Simulation summary

CsRbSn4Cl5Br5 [P1] by PBE → excess enthalpy over a mechanical mixture of Cm Cs2Sn4Cl5Br5 and Cm Rb2Sn4Cl5Br5 0.535 meV atom⁻¹